Simulation summary

Formula; Symmetry; Case; Theory; EA [eV]
GeBi₂Te₄; R3̄m, #166; two-dimensional crystal, 1L; LDA; 4.43
monoclinic InGaO3; C2/m; (100) surface, 6.4 Å film; HSE06@PBE; 4.48
AlGaN₂; P3m1, #156; (112̄0)-oriented surface, 4.7 Å thin film; LDA; 4.09
zinc-blende SiGe; F4̄3m, #216; (110)-oriented surface, d_slab = 5.9 Å, hydrogen termination; GGA-PBE; 3.20